First-principles data

compound  symmetry  method  remark  energy of mixing ΔE_mix (reference states: Zn₂GePbAs₄ and Cd₂GePbAs₄, both in space group I4̄2m) [meV/atom]
ZnCd₃Ge₂Pb₂As₈  No. 5  HSE06  doubtful: it includes the strain energy of another functional's geometry  3.564
ZnCdGePbAs₄  No. 5  AM05  doubtful: it includes the strain energy of another functional's geometry  0.972